PBE+D3 predicts that Zn2PCl (space group P3m1) ((0001) biaxial strain, ε = +2%) has a volume of 23 Å³ per atom.
rSCAN predicts that ZrSiSe4 (space group P-4m2) has a calculated band gap of 0.0 eV.
r2SCAN gives SrPbSn2O6 (space group I-42m) (remark: doubtful: it includes the strain energy of another functional's geometry) a formation energy of -2.1 eV per atom.
PET-MAD-S 1.6 (machine-learned potential) predicts that ScIrSb (space group P-62m) (remark: without LO-TO splitting) has a highest zone-center phonon of 248 cm⁻¹.
r2SCAN gives HfSnS3O (space group Cm) (+1.2% uniaxial strain along [010]) a longest distance from Hf to its first shell of neighbours of 2.210 Å and a mean transverse strain of -0.263 %.
PBEsol gives alpha-chromia (ε_[11-20] = +2.25%, uniaxial) a magnetic moment of 0.0 μB per atom.
GFN1-xTB (tight binding) predicts that Ge5Si9 (space group Imm2) (+3.38% shear strain between [100] and [001]) (remark: doubtful: the gap is so narrow that the bands may be crossed or inverted) has a calculated smallest direct gap of 0.093 eV.
optB88-vdW gives BaHfH6 (space group R-3m) (under 1.5 GPa) a density of states within about 0.2 eV of the Fermi level of 0.079 states/eV per atom.